Relaxed structures from a DFT study of these cases:
- HfCl4 adsorbed on a full inhibitor layer of acetone (bound by acetone → C3H5O* + ½ H2; 4.4 per nm²) on bare Ru(0001)
- the reaction HfCl4 → HfCl3* + Cl* at a full inhibitor layer of acetone (bound by acetone → C3H5O* + ½ H2; 4.4 per nm²) on bare Ru(0001)
- the reaction [C3H5O]* + HfCl4 → Cl* + [C3H5O]HfCl3* at a full inhibitor layer of acetone (bound by acetone → C3H5O* + ½ H2; 4.4 per nm²) on bare Ru(0001)
- HfCl4 adsorbed on a full inhibitor layer of acetone (bound by acetone → C3H5O* + ½ H2; 4.4 per nm²), less one molecule per cell, on bare Ru(0001)
- the reaction HfCl4 → HfCl3* + Cl* at a full inhibitor layer of acetone (bound by acetone → C3H5O* + ½ H2; 4.4 per nm²), less one molecule per cell, on bare Ru(0001)

They can include metastable forms and reference structures, such as a clean host or a free molecule. Learned potentials proposed many of the starting structures, and made any amorphous part.

A slab (C18Cl4H30HfO6Ru100), relaxed in r2SCAN+rVV10 with the first 50 atoms held:
159
Lattice="13.485 0 0 -6.7425 11.6784 0 0 0 27.5" pbc="T T F"
Ru 0 1.557 6
Ru 2.697 1.557 6
Ru 5.394 1.557 6
Ru 8.091 1.557 6
Ru 10.788 1.557 6
Ru -1.349 3.893 6
Ru 1.348 3.893 6
Ru 4.045 3.893 6
Ru 6.742 3.893 6
Ru 9.439 3.893 6
Ru -2.697 6.229 6
Ru 0 6.229 6
Ru 2.697 6.229 6
Ru 5.394 6.229 6
Ru 8.091 6.229 6
Ru -4.046 8.564 6
Ru -1.349 8.564 6
Ru 1.348 8.564 6
Ru 4.045 8.564 6
Ru 6.742 8.564 6
Ru -5.394 10.9 6
Ru -2.697 10.9 6
Ru 0 10.9 6
Ru 2.697 10.9 6
Ru 5.394 10.9 6
Ru 1.348 0.779 8.126
Ru 4.045 0.779 8.126
Ru 6.742 0.779 8.126
Ru 9.439 0.779 8.126
Ru 12.136 0.779 8.126
Ru 0 3.114 8.126
Ru 2.697 3.114 8.126
Ru 5.394 3.114 8.126
Ru 8.091 3.114 8.126
Ru 10.788 3.114 8.126
Ru -1.349 5.45 8.126
Ru 1.348 5.45 8.126
Ru 4.045 5.45 8.126
Ru 6.742 5.45 8.126
Ru 9.439 5.45 8.126
Ru -2.697 7.786 8.126
Ru 0 7.786 8.126
Ru 2.697 7.786 8.126
Ru 5.394 7.786 8.126
Ru 8.091 7.786 8.126
Ru -4.046 10.121 8.126
Ru -1.349 10.121 8.126
Ru 1.348 10.121 8.126
Ru 4.045 10.121 8.126
Ru 6.742 10.121 8.126
Ru 5.398 1.556 10.214
Ru 10.782 1.56 10.236
Ru -2.692 6.225 10.233
Ru 5.405 6.22 10.249
Ru 8.092 6.224 10.241
Ru -4.045 8.575 10.232
Ru 1.339 8.556 10.226
Ru 4.039 8.558 10.237
Ru -0.013 1.55 10.251
Ru 2.698 1.55 10.258
Ru 8.091 1.555 10.277
Ru -1.343 3.871 10.26
Ru 1.35 3.886 10.275
Ru 4.039 3.893 10.254
Ru 6.749 3.901 10.258
Ru 9.439 3.88 10.255
Ru -0.002 6.227 10.261
Ru 2.689 6.213 10.258
Ru -1.347 8.56 10.271
Ru 6.739 8.585 10.252
Ru -5.403 10.886 10.268
Ru -2.706 10.892 10.258
Ru -0.012 10.907 10.26
Ru 2.701 10.917 10.257
Ru 5.393 10.917 10.264
Ru 1.35 0.751 12.268
Ru 6.744 0.774 12.297
Ru 9.435 0.769 12.289
Ru -0.01 3.106 12.294
Ru 2.704 3.06 12.33
Ru 5.415 3.099 12.279
Ru 8.104 3.115 12.344
Ru 10.794 3.139 12.326
Ru -1.316 5.438 12.265
Ru 4.044 5.448 12.323
Ru 6.762 5.461 12.309
Ru 9.492 5.48 12.266
Ru -2.726 7.72 12.305
Ru 2.693 7.779 12.257
Ru 5.367 7.787 12.265
Ru -4.068 10.127 12.285
Ru -1.379 10.097 12.331
Ru 1.341 10.116 12.299
Ru 4.034 10.074 12.263
Ru 6.765 10.142 12.331
Ru 4.05 0.767 12.358
Ru 1.35 5.428 12.353
Ru 0.01 7.801 12.36
Ru 8.046 7.778 12.351
Ru 12.123 0.735 12.475
C 5.083 1.659 14.069
O -3.599 6.611 14.085
H 5.383 2.756 14.18
C 7.481 6.803 14.232
C 0.837 8.822 14.156
H 1.196 9.912 14.203
O 2.869 2.522 14.334
H 7.43 5.682 14.273
O 10.68 3.56 14.425
C 8.796 7.363 14.387
Cl 4.273 8.694 14.397
O -1.343 9.729 14.384
C 12.648 0.494 14.536
C 11.203 0.56 14.473
C 3.686 1.48 14.462
H 8.59 1.882 14.514
C 8.389 2.966 14.524
C 3.9 5.42 14.472
O 1.52 5.516 14.477
H 5.82 1.03 14.586
H 4.002 4.333 14.618
C -0.519 8.749 14.618
H 3.849 11.339 14.565
H 1.547 8.195 14.69
H 0.955 1.699 14.753
H -0.573 2.599 14.833
H 6.693 7.277 14.805
H 10.728 1.444 14.872
O 6.434 10.9 14.86
C 9.561 3.661 15.001
H 4.703 5.907 15.03
H -3.533 9.047 15.034
C -0.075 1.661 15.108
H 7.503 3.163 15.127
C 2.603 5.686 15.081
H 2.328 0.031 15.297
C -4.437 8.505 15.324
H -5.278 9.196 15.334
H -1.923 7.353 15.437
C 3.317 0.45 15.491
H -2.695 11.32 15.509
H -0.222 6.881 15.622
C -0.916 7.72 15.631
H -0.037 1.616 16.202
H 8.622 5.127 16.244
C 9.502 4.48 16.25
H -4.293 8.122 16.343
Hf 5.216 10.269 16.33
H 10.405 5.076 16.364
H 3.285 0.933 16.476
C 2.54 6.137 16.508
H 2.844 7.189 16.558
H -0.904 8.193 16.62
H 1.534 6.037 16.909
Cl 2.896 10.429 16.875
H 9.391 3.805 17.105
H 3.254 5.582 17.117
Cl 6.005 8.26 17.248
Cl 5.969 11.67 18.048

A slab (C18H30O6Ru100), relaxed in r2SCAN+rVV10 with the first 50 atoms held:
154
Lattice="13.485 0 0 -6.7425 11.6784 0 0 0 25" pbc="T T F"
Ru 0 1.557 6
Ru 2.697 1.557 6
Ru 5.394 1.557 6
Ru 8.091 1.557 6
Ru 10.788 1.557 6
Ru -1.349 3.893 6
Ru 1.348 3.893 6
Ru 4.045 3.893 6
Ru 6.742 3.893 6
Ru 9.439 3.893 6
Ru -2.697 6.229 6
Ru 0 6.229 6
Ru 2.697 6.229 6
Ru 5.394 6.229 6
Ru 8.091 6.229 6
Ru -4.046 8.564 6
Ru -1.349 8.564 6
Ru 1.348 8.564 6
Ru 4.045 8.564 6
Ru 6.742 8.564 6
Ru -5.394 10.9 6
Ru -2.697 10.9 6
Ru 0 10.9 6
Ru 2.697 10.9 6
Ru 5.394 10.9 6
Ru 1.348 0.779 8.126
Ru 4.045 0.779 8.126
Ru 6.742 0.779 8.126
Ru 9.439 0.779 8.126
Ru 12.136 0.779 8.126
Ru 0 3.114 8.126
Ru 2.697 3.114 8.126
Ru 5.394 3.114 8.126
Ru 8.091 3.114 8.126
Ru 10.788 3.114 8.126
Ru -1.349 5.45 8.126
Ru 1.348 5.45 8.126
Ru 4.045 5.45 8.126
Ru 6.742 5.45 8.126
Ru 9.439 5.45 8.126
Ru -2.697 7.786 8.126
Ru 0 7.786 8.126
Ru 2.697 7.786 8.126
Ru 5.394 7.786 8.126
Ru 8.091 7.786 8.126
Ru -4.046 10.121 8.126
Ru -1.349 10.121 8.126
Ru 1.348 10.121 8.126
Ru 4.045 10.121 8.126
Ru 6.742 10.121 8.126
Ru 5.41 1.577 10.222
Ru 10.793 1.562 10.247
Ru 4.037 3.882 10.24
Ru 2.687 6.221 10.238
Ru 8.101 6.23 10.246
Ru 1.343 8.556 10.238
Ru 6.754 8.556 10.249
Ru -2.698 10.898 10.219
Ru -0.002 10.895 10.244
Ru 5.393 10.902 10.243
Ru 0.007 1.551 10.266
Ru 2.687 1.562 10.262
Ru 8.092 1.556 10.251
Ru -1.35 3.883 10.284
Ru 1.347 3.889 10.253
Ru 6.731 3.89 10.25
Ru 9.438 3.898 10.264
Ru -2.694 6.228 10.261
Ru 0.007 6.227 10.262
Ru 5.381 6.224 10.253
Ru -4.048 8.565 10.263
Ru -1.348 8.563 10.253
Ru 4.035 8.558 10.252
Ru -5.396 10.892 10.269
Ru 2.692 10.896 10.256
Ru 9.408 0.74 12.278
Ru 12.133 0.736 12.314
Ru 4.092 0.793 12.27
Ru 6.775 0.757 12.279
Ru 0.007 3.086 12.311
Ru 5.389 3.107 12.278
Ru 8.078 3.051 12.314
Ru 10.762 3.098 12.336
Ru -1.34 5.437 12.309
Ru 1.394 5.445 12.314
Ru 4.05 5.469 12.271
Ru 6.721 5.466 12.298
Ru 9.426 5.461 12.32
Ru 8.048 7.738 12.338
Ru -2.689 7.804 12.318
Ru 0.023 7.815 12.338
Ru 2.717 7.797 12.285
Ru 5.344 7.779 12.262
Ru -1.344 10.139 12.285
Ru 1.362 10.133 12.281
Ru 4.001 10.092 12.266
Ru 6.682 10.084 12.318
Ru 1.359 0.725 12.352
Ru 2.737 3.108 12.368
Ru -4.04 10.129 12.353
C -2.891 11.105 13.991
H 4.172 0.532 14.119
H 6.665 5.737 14.126
H -1.787 5.143 14.165
C 7.267 6.746 14.193
H -0.289 3.259 14.29
H 8.028 3.781 14.344
O 1.704 5.208 14.344
O 1.649 0.254 14.388
C 11.973 0.412 14.417
O 9.313 5.597 14.42
O -2.395 7.899 14.37
O 6.308 9.974 14.423
H 10.91 0.085 14.476
C 8.26 2.705 14.47
O 10.608 3.011 14.468
C 3.126 3.298 14.546
C 1.847 3.898 14.467
C -1.233 7.303 14.479
C -0.011 8.027 14.528
H -2.129 10.474 14.474
C -4.238 10.933 14.508
H 3.965 3.959 14.754
H 6.59 7.397 14.752
H -0.08 9.084 14.773
C 0.637 3.12 14.914
C -1.245 5.858 14.861
C 8.467 6.391 14.917
H 0.849 7.507 14.939
H 12.03 1.319 15.017
H 0.852 2.063 15.03
H 7.473 2.206 15.032
H 3.177 2.31 14.988
C 9.562 2.588 15.038
H -0.246 5.503 15.075
C 5.932 10.986 15.052
H -3.629 9.223 15.609
H -5.387 9.459 15.553
C -4.428 9.96 15.628
H -1.916 5.735 15.718
H 0.296 3.537 15.871
H 9.423 0.892 16.318
C 8.692 6.798 16.339
C 9.71 1.947 16.391
H -3.779 7.179 16.464
C 6.095 11.005 16.543
H -4.391 10.506 16.58
H 10.736 2.016 16.746
H 7.969 7.532 16.685
H 0.129 0.056 16.789
H 6.386 10.03 16.927
H 8.596 5.895 16.952
H 5.17 11.339 17.018
H 9.032 2.41 17.11

A slab (C18Cl4H30HfO6Ru100), relaxed in r2SCAN+rVV10 with the first 50 atoms held:
159
Lattice="13.485 0 0 -6.7425 11.6784 0 0 0 27.5" pbc="T T F"
Ru 0 1.557 6
Ru 2.697 1.557 6
Ru 5.394 1.557 6
Ru 8.091 1.557 6
Ru 10.788 1.557 6
Ru -1.349 3.893 6
Ru 1.348 3.893 6
Ru 4.045 3.893 6
Ru 6.742 3.893 6
Ru 9.439 3.893 6
Ru -2.697 6.229 6
Ru 0 6.229 6
Ru 2.697 6.229 6
Ru 5.394 6.229 6
Ru 8.091 6.229 6
Ru -4.046 8.564 6
Ru -1.349 8.564 6
Ru 1.348 8.564 6
Ru 4.045 8.564 6
Ru 6.742 8.564 6
Ru -5.394 10.9 6
Ru -2.697 10.9 6
Ru 0 10.9 6
Ru 2.697 10.9 6
Ru 5.394 10.9 6
Ru 1.348 0.779 8.126
Ru 4.045 0.779 8.126
Ru 6.742 0.779 8.126
Ru 9.439 0.779 8.126
Ru 12.136 0.779 8.126
Ru 0 3.114 8.126
Ru 2.697 3.114 8.126
Ru 5.394 3.114 8.126
Ru 8.091 3.114 8.126
Ru 10.788 3.114 8.126
Ru -1.349 5.45 8.126
Ru 1.348 5.45 8.126
Ru 4.045 5.45 8.126
Ru 6.742 5.45 8.126
Ru 9.439 5.45 8.126
Ru -2.697 7.786 8.126
Ru 0 7.786 8.126
Ru 2.697 7.786 8.126
Ru 5.394 7.786 8.126
Ru 8.091 7.786 8.126
Ru -4.046 10.121 8.126
Ru -1.349 10.121 8.126
Ru 1.348 10.121 8.126
Ru 4.045 10.121 8.126
Ru 6.742 10.121 8.126
Ru 8.091 1.567 10.244
Ru 6.735 3.885 10.246
Ru -2.684 6.226 10.247
Ru 2.686 6.223 10.235
Ru 5.389 6.225 10.236
Ru 8.105 6.228 10.237
Ru -4.037 8.56 10.238
Ru -1.329 8.552 10.24
Ru 1.328 8.55 10.218
Ru 4.055 8.565 10.194
Ru -0.017 10.893 10.24
Ru 2.704 10.891 10.245
Ru 0.007 1.549 10.275
Ru 2.696 1.569 10.264
Ru 5.386 1.567 10.252
Ru 10.788 1.563 10.27
Ru -1.352 3.889 10.274
Ru 1.348 3.886 10.256
Ru 4.036 3.888 10.273
Ru 9.437 3.894 10.264
Ru -0.002 6.24 10.26
Ru 6.759 8.575 10.254
Ru -5.405 10.907 10.27
Ru -2.709 10.901 10.259
Ru 5.385 10.908 10.273
Ru 2.704 7.804 12.203
Ru 5.378 7.787 12.236
Ru 1.379 0.77 12.338
Ru 4.096 0.75 12.317
Ru 6.75 0.779 12.276
Ru 9.415 0.751 12.277
Ru 12.132 0.757 12.334
Ru -0.019 3.103 12.316
Ru 5.397 3.116 12.285
Ru 8.079 3.106 12.329
Ru 10.757 3.122 12.336
Ru -1.341 5.458 12.283
Ru 1.345 5.452 12.305
Ru 4.089 5.476 12.319
Ru 6.757 5.464 12.259
Ru 9.455 5.465 12.319
Ru 8.065 7.74 12.303
Ru -2.657 7.794 12.275
Ru -4.063 10.085 12.328
Ru -1.346 10.105 12.262
Ru 1.326 10.123 12.251
Ru 4.009 10.056 12.315
Ru 6.687 10.122 12.322
Ru 2.713 3.135 12.387
Ru 0.04 7.767 12.638
H -4.494 9.371 13.988
H 6.825 5.775 14.105
C 7.333 6.813 14.15
H -0.533 3.349 14.192
O -2.44 7.962 14.265
Cl 1.252 11.63 14.252
O 1.739 0.61 14.384
O 1.474 5.255 14.448
O 9.404 5.733 14.429
O 6.536 10.127 14.429
C -3.904 11.567 14.407
C 4.177 0.433 14.45
C 12.027 0.475 14.456
C 8.176 3.084 14.475
O 10.566 3.085 14.456
C 1.608 3.917 14.514
C -1.241 7.459 14.533
H 10.996 0.098 14.564
C 2.848 3.283 14.614
H -1.634 5.306 14.614
Hf 2.139 7.177 14.64
H 7.933 4.124 14.714
Cl 4.378 6.066 14.74
H 6.632 7.448 14.691
C -0.137 8.362 14.714
Cl 3.532 9.321 14.793
H -0.374 9.425 14.77
C -4.074 10.139 14.767
H -1.819 11.39 14.78
H 4.343 1.411 14.88
C 0.353 3.207 14.882
H 3.716 3.856 14.896
C 8.564 6.573 14.857
H 0.542 2.155 15.045
H 2.761 2.284 14.998
H 7.427 2.472 14.984
H 12.051 1.387 15.051
C 9.497 2.873 15.066
H -3.169 9.683 15.145
C 6.098 11.108 15.065
C -1.276 6.133 15.248
H -4.904 10.065 15.467
H 0.467 8.126 15.62
H -0.315 5.869 15.677
H -0.055 3.667 15.79
H -2.015 6.206 16.05
C 8.792 7.198 16.197
H -3.685 7.602 16.266
H 8.056 7.972 16.406
H 9.353 1.325 16.492
C 9.603 2.391 16.481
C 6.357 11.155 16.54
H 0.347 0.265 16.736
H 10.613 2.523 16.865
H 6.743 10.204 16.904
H 8.685 6.414 16.954
H 8.876 2.894 17.12
Cl 2.078 7.109 17.099
H 5.443 11.412 17.077

A slab (C18Cl4H30HfO6Ru100), relaxed in r2SCAN+rVV10 with the first 50 atoms held:
159
Lattice="13.485 0 0 -6.7425 11.6784 0 0 0 27.5" pbc="T T F"
Ru 0 1.557 6
Ru 2.697 1.557 6
Ru 5.394 1.557 6
Ru 8.091 1.557 6
Ru 10.788 1.557 6
Ru -1.349 3.893 6
Ru 1.348 3.893 6
Ru 4.045 3.893 6
Ru 6.742 3.893 6
Ru 9.439 3.893 6
Ru -2.697 6.229 6
Ru 0 6.229 6
Ru 2.697 6.229 6
Ru 5.394 6.229 6
Ru 8.091 6.229 6
Ru -4.046 8.564 6
Ru -1.349 8.564 6
Ru 1.348 8.564 6
Ru 4.045 8.564 6
Ru 6.742 8.564 6
Ru -5.394 10.9 6
Ru -2.697 10.9 6
Ru 0 10.9 6
Ru 2.697 10.9 6
Ru 5.394 10.9 6
Ru 1.348 0.779 8.126
Ru 4.045 0.779 8.126
Ru 6.742 0.779 8.126
Ru 9.439 0.779 8.126
Ru 12.136 0.779 8.126
Ru 0 3.114 8.126
Ru 2.697 3.114 8.126
Ru 5.394 3.114 8.126
Ru 8.091 3.114 8.126
Ru 10.788 3.114 8.126
Ru -1.349 5.45 8.126
Ru 1.348 5.45 8.126
Ru 4.045 5.45 8.126
Ru 6.742 5.45 8.126
Ru 9.439 5.45 8.126
Ru -2.697 7.786 8.126
Ru 0 7.786 8.126
Ru 2.697 7.786 8.126
Ru 5.394 7.786 8.126
Ru 8.091 7.786 8.126
Ru -4.046 10.121 8.126
Ru -1.349 10.121 8.126
Ru 1.348 10.121 8.126
Ru 4.045 10.121 8.126
Ru 6.742 10.121 8.126
Ru 5.401 1.585 10.237
Ru 8.087 1.566 10.236
Ru 1.348 3.886 10.233
Ru 6.727 3.887 10.248
Ru 5.38 6.224 10.244
Ru 8.108 6.23 10.24
Ru -4.036 8.565 10.248
Ru 4.056 8.561 10.198
Ru -2.698 10.899 10.214
Ru -0.014 10.89 10.236
Ru 2.699 10.89 10.228
Ru 0.008 1.551 10.262
Ru 2.686 1.571 10.268
Ru 10.791 1.562 10.265
Ru -1.353 3.886 10.278
Ru 4.028 3.889 10.277
Ru 9.435 3.892 10.26
Ru -2.684 6.224 10.257
Ru 0.003 6.232 10.283
Ru 2.688 6.219 10.276
Ru 1.333 8.534 10.255
Ru -1.329 8.553 10.262
Ru 6.763 8.562 10.254
Ru -5.396 10.893 10.267
Ru 5.397 10.91 10.256
Ru 5.391 7.779 12.234
Ru 1.311 10.137 12.24
Ru 4.033 10.087 12.246
Ru 1.358 0.716 12.346
Ru 12.122 0.74 12.321
Ru 4.077 0.784 12.259
Ru 6.754 0.777 12.277
Ru 9.414 0.751 12.261
Ru -0.008 3.079 12.298
Ru 5.387 3.106 12.288
Ru 8.068 3.102 12.324
Ru 10.749 3.106 12.331
Ru -1.345 5.435 12.312
Ru 1.342 5.399 12.324
Ru 4.092 5.454 12.344
Ru 6.762 5.469 12.258
Ru 9.434 5.458 12.315
Ru -2.689 7.804 12.303
Ru 2.724 7.838 12.296
Ru 8.075 7.753 12.315
Ru -4.041 10.121 12.346
Ru -1.373 10.13 12.274
Ru 6.697 10.098 12.313
Ru 2.694 3.071 12.445
Ru 0.05 7.77 12.517
C -2.885 11.091 13.989
H 4.181 0.514 14.114
H 6.801 5.835 14.099
C 7.371 6.84 14.182
H -0.464 3.073 14.274
H -1.681 5.102 14.257
O -2.514 7.899 14.346
Cl 1.218 11.579 14.269
O 1.647 0.222 14.373
C 11.878 0.383 14.419
C 1.702 3.569 14.441
O 1.53 4.937 14.439
O 9.375 5.644 14.41
O 6.357 10.014 14.408
H 10.827 0.053 14.527
O 10.535 3.042 14.452
C 8.137 3.055 14.466
C -1.353 7.319 14.501
H -2.121 10.467 14.476
C -4.232 10.912 14.51
C 2.971 2.982 14.624
Hf 2.121 6.826 14.64
Cl 3.388 9.037 14.585
H 6.688 7.475 14.748
C -0.155 8.103 14.668
H 7.827 4.064 14.756
Cl 4.4 5.859 14.808
H -0.3 9.173 14.804
C 0.447 2.903 14.907
H 3.806 3.583 14.947
C 8.547 6.439 14.922
H 11.927 1.284 15.033
H 0.594 1.84 15.048
H 2.937 1.965 14.992
H 7.418 2.39 14.951
C -1.353 5.894 14.983
C 5.881 10.971 15.047
C 9.463 2.868 15.065
H -0.392 5.592 15.385
H 0.414 7.755 15.558
H -5.377 9.461 15.589
H -2.128 5.788 15.745
H -3.616 9.244 15.674
C -4.422 9.971 15.657
H 0.153 3.374 15.855
C 8.737 6.789 16.365
H 9.308 1.367 16.538
C 9.561 2.432 16.497
H -3.747 7.187 16.533
C 5.996 10.955 16.541
H -4.403 10.552 16.588
H 7.991 7.492 16.724
H 0.019 0.003 16.831
H 10.57 2.573 16.883
H 8.648 5.861 16.939
H 6.283 9.971 16.907
H 5.056 11.268 16.996
H 8.83 2.953 17.117
Cl 1.994 6.867 17.086

A slab (C18H30O6Ru100), relaxed in r2SCAN+rVV10 with the first 50 atoms held:
154
Lattice="13.485 0 0 -6.7425 11.6784 0 0 0 25" pbc="T T F"
Ru 0 1.557 6
Ru 2.697 1.557 6
Ru 5.394 1.557 6
Ru 8.091 1.557 6
Ru 10.788 1.557 6
Ru -1.349 3.893 6
Ru 1.348 3.893 6
Ru 4.045 3.893 6
Ru 6.742 3.893 6
Ru 9.439 3.893 6
Ru -2.697 6.229 6
Ru 0 6.229 6
Ru 2.697 6.229 6
Ru 5.394 6.229 6
Ru 8.091 6.229 6
Ru -4.046 8.564 6
Ru -1.349 8.564 6
Ru 1.348 8.564 6
Ru 4.045 8.564 6
Ru 6.742 8.564 6
Ru -5.394 10.9 6
Ru -2.697 10.9 6
Ru 0 10.9 6
Ru 2.697 10.9 6
Ru 5.394 10.9 6
Ru 1.348 0.779 8.126
Ru 4.045 0.779 8.126
Ru 6.742 0.779 8.126
Ru 9.439 0.779 8.126
Ru 12.136 0.779 8.126
Ru 0 3.114 8.126
Ru 2.697 3.114 8.126
Ru 5.394 3.114 8.126
Ru 8.091 3.114 8.126
Ru 10.788 3.114 8.126
Ru -1.349 5.45 8.126
Ru 1.348 5.45 8.126
Ru 4.045 5.45 8.126
Ru 6.742 5.45 8.126
Ru 9.439 5.45 8.126
Ru -2.697 7.786 8.126
Ru 0 7.786 8.126
Ru 2.697 7.786 8.126
Ru 5.394 7.786 8.126
Ru 8.091 7.786 8.126
Ru -4.046 10.121 8.126
Ru -1.349 10.121 8.126
Ru 1.348 10.121 8.126
Ru 4.045 10.121 8.126
Ru 6.742 10.121 8.126
Ru 8.1 1.547 10.243
Ru 5.411 1.578 10.224
Ru 4.039 3.881 10.238
Ru 6.725 3.896 10.244
Ru 9.444 3.897 10.248
Ru 2.687 6.222 10.239
Ru 8.101 6.228 10.245
Ru 1.342 8.559 10.244
Ru -2.701 10.897 10.216
Ru 0.003 10.893 10.238
Ru 2.692 10.901 10.248
Ru 5.39 10.901 10.244
Ru 0.005 1.548 10.27
Ru 2.686 1.562 10.262
Ru 10.786 1.554 10.256
Ru -1.343 3.887 10.276
Ru 1.347 3.891 10.251
Ru -2.697 6.225 10.263
Ru 0.01 6.232 10.264
Ru 5.382 6.227 10.257
Ru -4.049 8.563 10.264
Ru -1.35 8.561 10.252
Ru 4.037 8.56 10.252
Ru 6.755 8.553 10.25
Ru -5.395 10.893 10.268
Ru 12.142 0.728 12.32
Ru 4.089 0.795 12.266
Ru 6.741 0.759 12.27
Ru 0.013 3.088 12.306
Ru 5.394 3.111 12.278
Ru 8.073 3.073 12.286
Ru 10.795 3.102 12.318
Ru -1.337 5.439 12.31
Ru 1.397 5.446 12.312
Ru 9.418 5.436 12.318
Ru 4.051 5.47 12.272
Ru 6.723 5.462 12.302
Ru 8.053 7.726 12.34
Ru -2.692 7.798 12.319
Ru 0.021 7.822 12.339
Ru 2.719 7.804 12.285
Ru 5.339 7.787 12.264
Ru -1.345 10.139 12.282
Ru 1.361 10.13 12.281
Ru 3.994 10.107 12.265
Ru 6.686 10.077 12.315
Ru 1.359 0.723 12.357
Ru 9.38 0.803 12.365
Ru 2.739 3.109 12.367
Ru -4.043 10.126 12.352
C -2.88 11.096 13.979
H 4.174 0.525 14.114
H 8.051 2.978 14.125
H -1.796 5.128 14.147
H 6.664 5.715 14.131
C 8.629 1.962 14.214
C 7.282 6.714 14.197
H -0.254 3.256 14.309
O 1.722 5.215 14.34
O 1.662 0.236 14.395
C 12.073 0.398 14.427
O 9.285 5.492 14.424
O -2.409 7.873 14.371
O 6.346 9.932 14.418
H 11.002 0.107 14.509
O 10.723 3.028 14.454
C 3.155 3.312 14.54
C 1.873 3.906 14.47
C -1.243 7.286 14.473
C -0.024 8.019 14.526
H -2.11 10.469 14.458
C -4.224 10.913 14.504
H 3.994 3.976 14.736
H 7.936 1.345 14.789
C -1.246 5.84 14.842
H 6.623 7.382 14.756
H -0.104 9.073 14.779
C 0.672 3.125 14.931
C 8.471 6.32 14.918
H 0.838 7.502 14.938
H 12.185 1.298 15.029
H 0.894 2.069 15.045
H 3.214 2.327 14.987
C 9.811 2.329 14.962
H -0.246 5.485 15.051
C 6.001 10.951 15.053
H -3.587 9.216 15.61
H -5.346 9.422 15.559
C -4.396 9.941 15.63
H -1.914 5.704 15.7
H 0.338 3.542 15.89
C 8.722 6.741 16.333
C 9.924 1.94 16.405
H -3.756 7.146 16.424
H 9.639 0.896 16.546
C 6.154 10.953 16.546
H -4.366 10.49 16.579
H 7.993 7.464 16.69
H 10.932 2.109 16.779
H -6.551 11.673 16.808
H 6.431 9.971 16.923
H 9.221 2.544 16.988
H 8.665 5.843 16.957
H 5.228 11.288 17.016
